Computed values

According to PBE+D3(BJ), ordered In₀.₂₅Ga₀.₇₅Se₀.₂₅S₀.₇₅ [P3m1, trigonal] has an electron effective mass of 0.17 m_0.
According to DFT-PBE, Sn2GeSiO8 [C2] has an electron effective mass of 0.49 m_0.
According to DFT-PBEsol, InGaAlAs₃ [Imm2, orthorhombic] has an electron effective mass of 0.04 m_0.
According to rev-vdW-DF2, In2BrI [Amm2] has an electron effective mass of 0.22 m_0.